Crystal  Symmetry  System  Theory  Result
hexagonal BaTiO$_3$  -  (10$\bar{1}$3) surface  r2SCAN  surface formation energy 1.22 J m-2
tetragonal Pd$_6$Ag$_5$Zn  P4/mmm  spin-orbit: if heavy  r2SCAN  electrical resistivity of a square nanowire 8 nm wide at 300 K (r2SCAN, with any SOC correction) 13.9 μΩ-cm
triclinic Mg$_5$Ga$_6$O$_{14}$  P$\bar{1}$  -  HSEsol  formation energy -2.39 eV atom⁻¹
Ge2Si2IBr  P2/m  (001) surface  r2SCAN+rVV10  IP 5.05 eV
monoclinic FeRh$_{15}$O$_{24}$  Pc  -  r2SCAN+U  B$_0$ 259 GPa
Sr2HgSn  Fm-3m  -  r2SCAN  ρ$_{calc}$ 6.28 g/cc; E$_{coh}$ 2.57 eV atom⁻¹
cubic TiAgIn  F$\bar{4}$3m  -  r2SCAN  ρ$_{calc}$ 7.20 g/cc; energy relative to competing phases 245 meV per atom; E$_{coh}$ 3.25 eV atom⁻¹
hexagonal Mg$_2$Ni$_9$Ga$_8$  P6/mmm  -  r2SCAN  total magnetic moment per atom 0.00 μB per atom
Sc6Ni18Ge11  Immm  -  r2SCAN, at 300 K with vibrations  r2SCAN volume at 300 K including vibrational effects 13.31 Å³/atom
tetragonal AgZn$_2$GaO$_4$  I$\bar{4}$2m  -  r2SCAN  BTE-calculated LTC along the a axis at 300 K using r2SCAN 3.85 W m-1 K-1; b-axis lattice thermal conductivity at 300 K from the Boltzmann transport equation with r2SCAN 3.85 W m-1 K-1; c-axis lattice thermal conductivity at 300 K from the Boltzmann transport equation with r2SCAN 3.78 W m-1 K-1; κ-weighted median phonon MFP (r2SCAN, BTE, 300 K) 9.2 nm; κ$_L$ (avg., isotopically pure, 300 K, r2SCAN-BTE) 3.90 W m-1 K-1; four-phonon scattering fraction for heat-carrying modes at 300 K from the Boltzmann transport equation with r2SCAN 22.6 %
orthorhombic ordered AcMg$_{0.5}$Cd$_{1.5}$Al$_2$  C222  -  PBEsol  ρ$_{calc}$ 6.48 g/cc; energy relative to competing phases -7 meV per atom; DOS(E$_F$) 0.30 per eV per atom
rhombohedral TiVFe$_4$Si$_2$  R$\bar{3}$m  -  r2SCAN  total magnetic moment per atom 0.00 μB per atom
rhombohedral SnSb$_4$  R$\bar{3}$m  -  r2SCAN+rVV10  volume per atom 28.8 Å³/atom
NaY2SeS2  P63/mmc  -  r2SCAN  formation energy -2.06 eV atom⁻¹
rhombohedral Ca$_2$Hg$_9$Zn$_8$  R$\bar{3}$m  -  r2SCAN  highest Γ-point phonon frequency without LO–TO splitting 198 1/cm; wavenumber of the softest optical phonon -5 1/cm
rhombohedral ZnAlPSe  R3m  -  HSE06  calculated direct gap E$_g$^dir 3.16 eV; calculated band gap in the presence of spin-orbit coupling 2.81 eV
tetragonal Bi$_2$Sn$_2$O$_7$  I$\bar{4}$2d  gap: HSE06, wavelength: 193, period: 100, width: 30, height: 150  r2SCAN with the gap of HSE06, with independent particles  film n at 193 nm 2.74; k (film, λ = 193 nm) 1.19
MnCo2  I4/mmm  -  phonons alone in PBEsol, with the spins held in order, at 300 K  electron-phonon resistivity ρ$_e$-ph at T = 300 K 16.48 μΩ-cm; phonon-limited electron mean free path at 300 K 5.8 nm
monoclinic Ba$_3$Al$_2$Sb$_4$  C2/c  temperature: 300  r2SCAN  c-axis lattice thermal conductivity at 300 K from the Boltzmann transport equation with r2SCAN 0.72 W m-1 K-1
monoclinic RbTe$_2$O$_6$  C2/m  -  r2SCAN  formation energy -1.30 eV atom⁻¹
tetragonal La$_2$BiTe$_3$  P$\bar{4}$m2  -  r2SCAN+rVV10  minimum plasma energy ħω_p over all directions 0.49 eV; max. eigenvalue of the ω$_p$ tensor 5.76 eV; ħω_p,a 5.76 eV; b-axis plasma energy ħω_p 5.76 eV; plasma frequency along the c axis 0.49 eV; rms Fermi velocity 12.91 10⁵ m/s
tetragonal Cu$_4$SiS$_5$  I$\bar{4}$  -  r2SCAN  volume per atom 17.4 Å³/atom
triclinic Al$_4$V$_2$O$_{11}$  P$\bar{1}$  -  r2SCAN+D4  formation energy -2.93 eV atom⁻¹
tetragonal ordered Hf$_{0.75}$Zr$_{0.25}$O$_2$  I$\bar{4}$2m  -  Boltzmann equation in r2SCAN  relative coherence contribution to the lattice thermal conductivity at 300 K (BTE, r2SCAN) 26.00 %; κ$_L$ anisotropy (max/min) at 300 K from the r²SCAN phonon BTE 1.14; lowest directional κ$_L$ at 300 K (r2SCAN, phonon BTE) 2.87 W m-1 K-1; average phonon linewidth-to-frequency ratio at 300 K from the Boltzmann transport equation with r2SCAN 7.30 %; Tr(κ$_L$)/3 at 300 K from DFT (r2SCAN) and the Boltzmann transport equation 3.13 W m-1 K-1